compound  case  functional  restoring force on GeCl at 16.19 fs [eV/Å]  restoring force on GeCl at 31.59 fs [eV/Å]  restoring force on GeCl at 51.39 fs [eV/Å]  restoring force on GeCl at 75.59 fs [eV/Å]  restoring force on GeCl at 104.19 fs [eV/Å]  restoring force on GeCl at 139.39 fs [eV/Å]
2×1-reconstructed Si0.5Ge0.5(100) with one H on each dimer atom, modified by H-to-Cl replacement at 4.9 per nm²  recoil ejection of GeCl from the surface, kick along the outward normal to the group GeCl as a whole, which has 2 Ge-Si and 1 Ge-Ge bonds to the surface and whose Ge lies 2.10 Å below the highest atom, 1.22 nm² cell at 0 K, one trajectory after a recoil of 7.221 eV  r2SCAN molecular dynamics  3.11  4.00  2.37  1.28  1.06  0.97